{"compound": "amorphous SiO2 with 4.1 OH per nm²", "system": "MoO2Br2 adsorbed, 1.45 nm² cell, gas at 10 Pa", "method": "transition-state theory on optB88-vdW//r²SCAN+rVV10", "remark": "not checked against measurements; one patch of a glass that a learned potential made; the slab has a lower form", "base-10 logarithm of the equilibrium fractional coverage of the intact adsorbate at 250 °C, without reactions": -4.4}